Relaxed structures from a DFT study of interstitial Be at the perfect screw dislocation in Si (Fd-3m)

They can include metastable forms and reference structures, such as a clean host or a free molecule. Learned potentials proposed many of the starting structures, and made any amorphous part.

The defect in the dipole's cell (BeSi576, charge +1, net moment 1 μB), relaxed in r2SCAN:
577
Lattice="20.3435 -18.8596 1.9249 19.8426 18.8596 -1.9245 0 0 15.3992" pbc="T T T"
Si 28.874 9.835 -0.923
Si 26.631 6.732 -0.685
Si 13.281 8.963 -0.697
Si 26.644 9.081 -0.7
Si 13.277 6.608 -0.628
Si 15.501 9.766 -0.556
Si 24.409 13.01 -0.566
Si 17.758 5.871 -0.457
Si 24.419 5.924 -0.496
Si 19.969 9.036 -0.489
Si 22.189 9.843 -0.521
Si 15.503 12.123 -0.536
Si 22.188 12.201 -0.483
Si 17.721 12.927 -0.458
Si 19.975 6.68 -0.437
Si 22.216 2.759 -0.282
Si 17.786 3.518 -0.313
Si 17.706 15.282 -0.342
Si 19.917 16.098 -0.31
Si 19.861 18.449 -0.074
Si 13.57 -0.456 0.049
Si 15.733 0.36 -0.026
Si 39.078 0.377 -0.024
Si 30.822 3.715 -0.038
Si 5.603 0.442 0.072
Si 34.515 3.437 0.176
Si 28.781 0.508 0.34
Si 5.494 2.786 0.346
Si 24.636 -3.513 0.399
Si 13.502 -2.815 0.361
Si 26.858 -2.707 0.542
Si 11.317 -3.702 0.647
Si 7.724 3.51 0.6
Si 11.301 -6.021 0.727
Si 7.713 5.884 0.696
Si 29.14 -6.666 0.829
Si 9.926 6.654 1.045
Si 29.94 6.834 0.999
Si 9.924 9.019 0.963
Si 29.978 9.153 1.002
Si 9.046 -6.671 1.057
Be 32.54 2.49 1.136
Si 31.354 -5.89 1.162
Si 31.337 -3.508 1.243
Si 12.158 9.767 1.179
Si 12.206 2.675 1.348
Si 14.407 5.842 1.344
Si 27.713 6.036 1.252
Si 25.534 9.857 1.269
Si 25.54 12.22 1.314
Si 6.765 -2.662 1.378
Si 33.558 -2.744 1.442
Si 27.547 3.716 1.399
Si 16.63 6.639 1.442
Si 23.309 6.708 1.437
Si 16.625 8.994 1.382
Si 23.31 9.065 1.391
Si 18.844 9.801 1.433
Si 14.366 12.942 1.352
Si 4.548 -3.487 1.495
Si 14.425 3.484 1.494
Si 21.093 5.9 1.499
Si 18.84 12.156 1.462
Si 21.057 12.963 1.462
Si 10.289 -0.552 1.601
Si 18.907 2.73 1.647
Si 25.426 2.786 1.619
Si 21.115 3.544 1.637
Si 21.036 15.316 1.587
Si 33.453 -0.353 1.705
Si 35.708 0.364 1.839
Si 23.317 -0.396 1.934
Si 2.206 0.414 1.888
Si 12.407 0.351 1.883
Si 18.985 0.38 1.912
Si 25.478 0.423 1.869
Si 16.779 -0.435 1.958
Si 6.684 -0.338 2.018
Si 19.194 -16.132 2.146
Si 35.621 2.701 2.138
Si 21.395 -15.308 2.18
Si 21.267 -3.552 2.212
Si 16.83 -2.788 2.187
Si 21.354 -12.954 2.32
Si 19.08 -6.713 2.337
Si 21.298 -5.906 2.347
Si 14.618 -3.589 2.292
Si 23.477 -2.737 2.26
Si 4.372 3.574 2.272
Si 16.877 -12.247 2.362
Si 23.571 -12.149 2.398
Si 16.865 -9.882 2.42
Si 23.565 -9.792 2.434
Si 19.089 -9.072 2.375
Si 14.631 -5.943 2.422
Si 14.645 -13.058 2.458
Si 25.786 -6.63 2.511
Si 10.154 -2.773 2.515
Si 30.957 3.671 2.529
Si 12.401 -9.078 2.639
Si 25.785 -8.985 2.572
Si 12.415 -6.732 2.639
Si 28.031 -3.495 2.582
Si 8.822 2.868 2.646
Si 28.023 -5.864 2.696
Si 31.102 5.997 2.816
Si 8.716 0.563 2.925
Si 28.776 0.575 2.854
Si 11.06 5.85 3.038
Si 28.858 9.891 2.98
Si 32.502 -6.739 3.085
Si 7.929 -5.86 3.054
Si 7.945 -3.493 3.157
Si 30.24 -2.762 3.2
Si 28.794 2.887 3.167
Si 11.067 3.483 3.179
Si 13.283 6.636 3.226
Si 26.623 6.748 3.227
Si 13.275 8.999 3.153
Si 26.637 9.102 3.191
Si 15.499 9.786 3.279
Si 22.187 9.836 3.329
Si 15.492 12.146 3.287
Si 24.407 13 3.276
Si 34.692 -3.545 3.375
Si 17.753 5.862 3.391
Si 24.409 5.94 3.373
Si 19.971 6.673 3.413
Si 19.967 9.029 3.359
Si 22.186 12.193 3.364
Si 17.715 12.939 3.385
Si 36.919 -2.78 3.508
Si 3.401 -2.721 3.474
Si 15.563 2.694 3.478
Si 17.778 3.507 3.536
Si 24.379 3.586 3.538
Si 17.697 15.296 3.496
Si 19.91 16.104 3.536
Si 22.193 2.762 3.607
Si 36.875 -0.426 3.727
Si 26.746 -0.343 3.742
Si 3.253 -0.381 3.801
Si 15.606 0.353 3.833
Si 22.278 0.41 3.849
Si 32.464 0.408 3.758
Si 39.085 0.383 3.794
Si 19.846 18.454 3.787
Si 13.381 -0.461 3.933
Si 20.092 -0.411 3.868
Si 5.416 0.435 3.887
Si 22.508 -16.097 4.081
Si 18.021 -15.347 4.072
Si 17.946 -3.576 4.128
Si 20.156 -2.762 4.108
Si 30.376 -0.543 4.126
Si 34.491 3.501 4.135
Si 24.628 -3.493 4.246
Si 13.49 -2.805 4.211
Si 5.488 2.794 4.193
Si 18.01 -12.996 4.262
Si 24.691 -12.932 4.325
Si 20.23 -12.185 4.253
Si 20.218 -9.828 4.301
Si 22.44 -9.022 4.344
Si 15.752 -6.73 4.332
Si 22.433 -6.664 4.296
Si 17.969 -5.93 4.256
Si 32.25 2.729 4.264
Si 13.524 -12.238 4.441
Si 15.754 -9.087 4.361
Si 24.655 -5.855 4.392
Si 26.847 -2.672 4.364
Si 26.913 -12.15 4.499
Si 13.533 -9.884 4.506
Si 26.91 -9.796 4.513
Si 11.258 -3.522 4.464
Si 7.668 3.685 4.484
Si 11.261 -5.894 4.569
Si 7.672 6.004 4.561
Si 29.144 -6.685 4.684
Si 29.138 -9.043 4.758
Si 29.983 6.712 4.809
Si 9.928 9.024 4.813
Si 30.002 9.063 4.829
Si 9.035 -6.621 4.945
Si 9.923 6.666 4.889
Si 31.395 -6.017 4.998
Si 31.405 -3.695 5.061
Si 27.775 5.909 5.096
Si 12.157 9.775 5.055
Si 25.514 9.886 5.132
Si 6.776 -2.697 5.202
Si 12.217 2.647 5.226
Si 27.765 3.536 5.219
Si 14.407 5.831 5.191
Si 16.624 8.997 5.22
Si 25.522 12.238 5.176
Si 14.382 12.907 5.209
Si 4.555 -3.504 5.334
Si 33.584 -2.784 5.315
Si 14.435 3.468 5.349
Si 16.628 6.638 5.288
Si 23.298 6.716 5.3
Si 23.3 9.072 5.251
Si 18.846 9.802 5.279
Si 18.842 12.16 5.302
Si 21.063 12.968 5.307
Si 8.698 0.53 5.445
Si 25.545 2.789 5.437
Si 21.084 5.905 5.355
Si 21.045 15.324 5.427
Si 18.889 2.731 5.506
Si 21.092 3.551 5.506
Si 33.654 -0.414 5.595
Si 6.579 -0.373 5.722
Si 18.963 0.379 5.742
Si 25.671 0.442 5.688
Si 35.83 0.366 5.706
Si 16.775 -0.44 5.763
Si 23.45 -0.379 5.777
Si 2.209 0.412 5.779
Si 12.304 0.322 5.879
Si 19.151 -16.128 5.971
Si 21.371 -15.317 6.014
Si 16.822 -2.79 6.029
Si 35.653 2.707 6.006
Si 14.612 -3.598 6.137
Si 21.283 -3.536 6.066
Si 23.498 -2.721 6.119
Si 4.371 3.572 6.116
Si 21.355 -12.962 6.166
Si 16.881 -12.215 6.211
Si 23.574 -12.158 6.247
Si 19.096 -9.055 6.227
Si 19.089 -6.699 6.19
Si 21.309 -5.892 6.199
Si 14.656 -13.01 6.316
Si 16.874 -9.858 6.271
Si 23.563 -9.802 6.282
Si 14.63 -5.952 6.263
Si 25.79 -9.019 6.415
Si 12.406 -6.73 6.442
Si 25.782 -6.657 6.353
Si 28.003 -3.504 6.402
Si 8.829 2.753 6.351
Si 12.401 -9.087 6.46
Si 28.007 -5.871 6.538
Si 10.164 -2.882 6.511
Si 31.097 3.506 6.453
Si 30.363 -0.575 6.647
Si 31.129 5.866 6.635
Si 10.269 -0.577 6.783
Si 28.88 9.829 6.81
Si 7.907 -5.841 6.933
Si 30.254 -2.885 6.908
Si 11.041 5.843 6.88
Si 32.501 -6.73 6.981
Si 7.913 -3.482 7.05
Si 11.033 3.476 7.002
Si 26.64 6.735 7.023
Si 13.281 8.963 6.998
Si 26.646 9.083 7.008
Si 28.908 2.78 7.139
Si 13.277 6.608 7.07
Si 15.503 9.761 7.128
Si 15.508 12.114 7.137
Si 24.405 13.013 7.143
Si 34.719 -3.601 7.223
Si 17.756 5.876 7.245
Si 24.428 5.928 7.212
Si 19.966 9.039 7.213
Si 22.186 9.846 7.187
Si 22.183 12.204 7.22
Si 17.723 12.924 7.234
Si 3.419 -2.723 7.315
Si 15.576 2.703 7.341
Si 19.974 6.682 7.27
Si 17.713 15.279 7.342
Si 36.928 -2.791 7.364
Si 22.232 2.764 7.438
Si 17.782 3.521 7.398
Si 24.444 3.574 7.361
Si 19.922 16.097 7.381
Si 32.409 0.328 7.501
Si 36.897 -0.442 7.608
Si 19.871 18.449 7.61
Si 3.383 -0.379 7.657
Si 20.077 -0.408 7.696
Si 26.663 -0.371 7.723
Si 15.734 0.361 7.677
Si 22.282 0.41 7.655
Si 39.084 0.381 7.661
Si 13.57 -0.457 7.752
Si 5.607 0.438 7.768
Si 22.505 -16.094 7.92
Si 18.031 -15.338 7.927
Si 17.939 -3.569 7.975
Si 20.15 -2.758 7.954
Si 28.783 0.54 7.986
Si 5.496 2.783 8.037
Si 34.535 3.472 8.014
Si 18.013 -12.987 8.106
Si 20.232 -12.182 8.098
Si 20.221 -9.827 8.148
Si 22.434 -6.667 8.146
Si 17.963 -5.925 8.106
Si 24.64 -3.508 8.097
Si 13.503 -2.816 8.063
Si 24.693 -12.933 8.182
Si 15.75 -9.086 8.215
Si 22.442 -9.023 8.191
Si 15.744 -6.729 8.185
Si 24.657 -5.867 8.238
Si 26.862 -2.699 8.236
Si 32.32 2.64 8.209
Si 13.518 -12.23 8.294
Si 11.318 -3.704 8.35
Si 7.725 3.507 8.295
Si 26.906 -12.132 8.396
Si 13.522 -9.866 8.358
Si 26.906 -9.782 8.389
Si 11.304 -6.023 8.432
Si 7.711 5.881 8.394
Si 29.14 -6.677 8.527
Si 29.142 -9.04 8.609
Si 30.019 6.658 8.645
Si 9.924 6.649 8.744
Si 9.922 9.011 8.662
Si 30.024 9.021 8.677
Si 9.05 -6.674 8.779
Si 31.357 -5.914 8.862
Si 31.357 -3.542 8.942
Si 27.762 6.005 8.931
Si 12.157 9.753 8.88
Si 12.201 2.674 9.049
Si 27.77 3.688 9.034
Si 14.404 5.843 9.044
Si 25.54 9.851 8.977
Si 25.541 12.216 9.019
Si 6.763 -2.663 9.089
Si 16.625 6.644 9.142
Si 23.319 6.706 9.144
Si 16.62 9 9.081
Si 23.313 9.064 9.097
Si 18.84 9.804 9.133
Si 14.39 12.869 9.052
Si 4.543 -3.484 9.199
Si 33.606 -2.856 9.154
Si 14.418 3.484 9.196
Si 21.1 5.901 9.204
Si 18.835 12.158 9.161
Si 21.052 12.966 9.163
Si 10.286 -0.552 9.304
Si 25.58 2.792 9.286
Si 21.13 3.544 9.35
Si 21.031 15.32 9.287
Si 33.542 -0.526 9.382
Si 18.916 2.733 9.355
Si 35.747 0.338 9.537
Si 23.337 -0.385 9.634
Si 2.214 0.413 9.58
Si 12.405 0.351 9.585
Si 18.986 0.382 9.615
Si 25.504 0.431 9.565
Si 16.78 -0.436 9.66
Si 6.681 -0.338 9.723
Si 19.197 -16.125 9.8
Si 35.773 2.69 9.811
Si 21.398 -15.305 9.854
Si 21.276 -3.544 9.911
Si 16.83 -2.789 9.889
Si 21.352 -12.952 10.014
Si 19.086 -6.704 10.036
Si 21.305 -5.898 10.046
Si 14.618 -3.595 9.993
Si 23.486 -2.728 9.958
Si 4.375 3.574 9.961
Si 16.885 -12.223 10.061
Si 23.57 -12.149 10.095
Si 16.875 -9.865 10.12
Si 23.565 -9.792 10.132
Si 19.097 -9.06 10.075
Si 14.63 -5.95 10.123
Si 14.662 -13.029 10.157
Si 25.787 -6.632 10.208
Si 10.153 -2.776 10.217
Si 12.412 -9.096 10.338
Si 25.784 -8.987 10.27
Si 12.415 -6.747 10.341
Si 28.037 -3.502 10.273
Si 8.816 2.867 10.346
Si 28.024 -5.87 10.392
Si 31.188 3.456 10.354
Si 28.806 0.556 10.503
Si 31.172 5.822 10.499
Si 8.713 0.563 10.628
Si 11.057 5.847 10.739
Si 28.899 9.801 10.663
Si 32.505 -6.757 10.787
Si 7.933 -5.871 10.769
Si 7.946 -3.499 10.867
Si 30.253 -2.79 10.888
Si 28.941 2.846 10.875
Si 11.061 3.481 10.88
Si 13.28 6.633 10.928
Si 26.663 6.713 10.913
Si 13.273 8.995 10.858
Si 26.659 9.07 10.883
Si 15.5 9.773 10.991
Si 22.184 9.838 11.028
Si 15.498 12.127 11.01
Si 24.403 13 10.976
Si 34.743 -3.65 11.066
Si 17.75 5.866 11.091
Si 24.44 5.926 11.069
Si 19.969 6.675 11.111
Si 19.964 9.031 11.059
Si 22.183 12.195 11.064
Si 17.716 12.931 11.093
Si 36.942 -2.81 11.207
Si 3.396 -2.718 11.177
Si 15.558 2.693 11.176
Si 17.772 3.509 11.234
Si 24.477 3.571 11.214
Si 17.701 15.286 11.209
Si 19.911 16.101 11.244
Si 22.258 2.763 11.297
Si 36.919 -0.457 11.413
Si 26.777 -0.347 11.432
Si 32.588 0.201 11.42
Si 3.248 -0.378 11.502
Si 15.602 0.351 11.533
Si 22.293 0.412 11.548
Si 39.117 0.372 11.49
Si 19.847 18.451 11.499
Si 13.378 -0.465 11.632
Si 20.101 -0.407 11.568
Si 5.411 0.439 11.589
Si 22.514 -16.096 11.761
Si 18.115 -15.341 11.759
Si 17.949 -3.575 11.828
Si 20.161 -2.759 11.807
Si 30.407 -0.562 11.769
Si 34.734 3.489 11.787
Si 24.634 -3.492 11.942
Si 13.488 -2.81 11.911
Si 32.636 2.502 11.911
Si 5.479 2.796 11.893
Si 18.018 -12.99 11.958
Si 24.69 -12.933 12.022
Si 20.236 -12.179 11.953
Si 20.223 -9.823 12.001
Si 22.445 -9.019 12.043
Si 15.754 -6.733 12.035
Si 22.436 -6.661 11.995
Si 17.972 -5.93 11.956
Si 13.544 -12.25 12.142
Si 15.758 -9.09 12.065
Si 24.659 -5.854 12.09
Si 26.855 -2.674 12.056
Si 26.911 -12.153 12.197
Si 13.539 -9.896 12.213
Si 26.907 -9.799 12.211
Si 11.256 -3.532 12.163
Si 7.662 3.685 12.185
Si 11.263 -5.908 12.266
Si 7.67 6.003 12.261
Si 29.139 -6.695 12.382
Si 29.135 -9.051 12.458
Si 30.031 6.578 12.526
Si 9.926 9.023 12.515
Si 30.031 8.97 12.535
Si 9.054 -6.684 12.635
Si 9.921 6.665 12.59
Si 31.391 -6.037 12.699
Si 31.403 -3.721 12.76
Si 27.794 5.879 12.805
Si 12.154 9.773 12.76
Si 25.522 9.874 12.816
Si 6.771 -2.692 12.9
Si 12.213 2.646 12.925
Si 27.862 3.513 12.931
Si 14.405 5.83 12.892
Si 16.623 8.996 12.933
Si 23.305 9.065 12.941
Si 25.527 12.228 12.866
Si 14.382 12.893 12.936
Si 4.551 -3.502 13.035
Si 33.63 -2.938 12.996
Si 14.431 3.467 13.048
Si 21.088 5.903 13.046
Si 16.627 6.637 12.992
Si 23.305 6.708 12.985
Si 18.844 9.801 12.982
Si 18.841 12.158 13.011
Si 21.061 12.968 13.01
Si 8.694 0.531 13.147
Si 25.612 2.777 13.147
Si 21.043 15.324 13.135
Si 33.757 -0.621 13.24
Si 18.897 2.73 13.19
Si 21.105 3.547 13.179
Si 6.574 -0.369 13.424
Si 35.872 0.318 13.391
Si 18.964 0.378 13.436
Si 25.697 0.43 13.385
Si 16.775 -0.442 13.461
Si 23.464 -0.379 13.476
Si 2.208 0.412 13.487
Si 12.301 0.321 13.577
Si 19.216 -16.137 13.659
Si 21.414 -15.316 13.711
Si 16.821 -2.793 13.728
Si 35.801 2.672 13.675
Si 14.611 -3.603 13.837
Si 21.287 -3.535 13.764
Si 23.505 -2.722 13.817
Si 4.37 3.574 13.825
Si 21.361 -12.961 13.864
Si 16.89 -12.218 13.919
Si 23.578 -12.156 13.946
Si 19.101 -9.055 13.929
Si 19.091 -6.699 13.89
Si 21.311 -5.891 13.899
Si 14.669 -13.03 14.019
Si 16.88 -9.86 13.975
Si 23.566 -9.8 13.982
Si 14.627 -5.959 13.964
Si 25.792 -9.018 14.115
Si 12.403 -6.741 14.143
Si 25.782 -6.656 14.053
Si 27.997 -3.504 14.097
Si 8.825 2.754 14.053
Si 12.401 -9.101 14.159
Si 28.006 -5.871 14.236
Si 10.163 -2.884 14.207
Si 30.32 -0.57 14.285
Si 32.51 2.487 14.315
Si 10.267 -0.579 14.48
Si 31.105 5.93 14.522
Si 7.911 -5.854 14.607
Si 30.246 -2.878 14.594
Si 11.041 5.844 14.581
Si 32.497 -6.732 14.689
Si 7.914 -3.491 14.735
Si 11.031 3.476 14.702
Si 34.716 -3.616 14.966
Si 3.417 -2.721 15.018
Si 32.439 0.214 14.999
Si 15.578 2.702 15.034
Si 28.724 2.768 15.027
Si 24.423 3.568 15.033
Si 36.925 -2.801 15.077
Si 36.891 -0.451 15.329
Si 22.28 0.406 15.347
Si 3.38 -0.378 15.364
Si 20.074 -0.411 15.391
Si 26.658 -0.382 15.436
Si 22.506 -16.094 15.636
Si 18.134 -15.346 15.629
Si 17.938 -3.573 15.674
Si 20.149 -2.762 15.652
Si 18.025 -12.996 15.808
Si 20.24 -12.182 15.8
Si 20.224 -9.828 15.85
Si 22.433 -6.668 15.846
Si 17.961 -5.93 15.805
Si 24.693 -12.93 15.884
Si 15.746 -9.093 15.917
Si 22.444 -9.024 15.892
Si 15.741 -6.734 15.886
Si 24.656 -5.869 15.939
Si 13.51 -12.245 16.013
Si 26.907 -12.128 16.097
Si 13.514 -9.872 16.061
Si 26.908 -9.778 16.09
Si 29.143 -9.032 16.31
